When TlCeCoF6 (P-31c) is calculated with DFT-HSE06, the calculated minimum vertical gap between the valence and conduction bands is 4.41 eV. When YMg$_{2}$CuAu$_{4}$ (#166) is calculated with DFT-r2SCAN, the ε″ (interband, 3 eV) is 10 and the ε″ (interband, 5 eV) is 4.0. When Rb$_{2}$AuBi (#63) is calculated with r2SCAN+rVV10, the zz component of the Rb electric-field-gradient tensor in its principal axis system is -1.22 ×10²¹ V/m², the electric field gradient asymmetry η at the rubidium nucleus is 0.41, the abs(C$_{Q}$) for Rb is 3.94 MHz, the position of the highest-frequency peak in the rubidium NQR spectrum is 2.03 MHz, the zz component of the Bi electric-field-gradient tensor in its principal axis system is -36.3 ×10²¹ V/m² and the electric field gradient asymmetry η at the bismuth nucleus is 0.16. When LaCuGaGe$_{2}$ (#119) is calculated with DFT-r2SCAN, the density of states at the Fermi level is 0.42 per eV per atom.